Calculations on the (101) surface plane of Ag₂TeI₄ (#87) (11.0 Å thick layer) with HSEsol yield an ionization potential of 6.17 eV.
Calculations on the (010) surface plane of ordered Ga₁.₅Al₀.₅Se₀.₅Te₂.₅ (#8) (6.2 Å thick layer) with PBEsol yield an ionization potential of 5.14 eV.
With PBEsol, we obtain for the (100) surface plane of SrZnO₂ (strontium zinc oxide) (#33) (9.4 Å thick layer) an ionization potential of 3.62 eV.
With HISS, we obtain for the (110) surface plane of chalcopyrite MgSnSb₂ (6.9 Å thick layer) an ionization potential of 5.38 eV.
With LDA, we obtain for a sheet of SiS (silicon monosulfide) (#36) (2L) an ionization potential of 5.01 eV.
With r2SCAN, we obtain for the (11-20) surface plane of CdInPSe (#160) (8.4 Å thick layer) an ionization potential of 5.74 eV.
With HSE06, we obtain for the (11-20) surface plane of CaHgI₂ (#166) (11.0 Å thick layer) an ionization potential of 6.02 eV.
Calculations on a (001) film of AuBiO2 (about 12 Å thick (on the ordered crystal's own axes)) with PBEsol+D3(BJ) yield an ionization potential of 4.65 eV.